elementary step WCl2* + * → WCl* + Cl* on tetragonal WSi2(112) with Si termination
functional: rev-vdW-DF2
W-Cl bond length in the transition state (breaking bond): 2.98 Å
transition-state imaginary-mode wavenumber with immobile slab atoms, sign dropped: 45 cm^-1
net adsorbate charge at the transition state from Bader analysis: -0.71 e
ZPE correction to Ea,fwd: -0.01 eV

AlClF_ad → AlCl_ad + F_ad on Al-terminated γ-TiAl (110)
functional: r²SCAN+rVV10//rev-vdW-DF2
remark: the same calculation in rev-vdW-DF2 missed its lab check; the slab's lower magnetic state isn't used
intrinsic activation energy of the surface step, from the adsorbed reactant: 0.66 eV